Computed values

Q: What does DFT-r2SCAN give for the (110) fluorite-type PtSn2 surface (6.8 Å thick)?
A: The vacuum work function is 4.53 eV.

Q: What does optPBE-vdW give for a (10-10) slab of KSrBi (thickness ≈ 10 Å, Sb substituted for the outermost Bi)?
A: The vacuum work function is 3.63 eV.

Task: estimate the DFT (LDA) result for the (001) YCu4 surface in I4/mmm, no. 139 (4.4 Å thick).
Answer: vacuum work function 3.58 eV

Task: estimate the DFT-PBEsol result for the (101) Ti3Fe2Al surface in P4/mmm, no. 123 (8.3 Å thick).
Answer: vacuum work function 3.87 eV

Q: What does DFT-HSE06 give for the (101) VMoRu surface in P4/nmm, no. 129 (11.5 Å thick)?
A: The vacuum work function is 3.93 eV.

Q: What does DFT-r2SCAN give for the (100) surface of Sr2Ag in Pnma (8.8 Å film)?
A: The vacuum work function is 2.65 eV.

Task: estimate the DFT-PBEsol result for the (100) Fe5Co4Ge surface in C2/m, no. 12 (5.7 Å thick).
Answer: vacuum work function 4.53 eV

Task: estimate the DFT-HSE06 result for the (001) surface of VW2Si6 in C222 (12.9 Å film).
Answer: vacuum work function 4.32 eV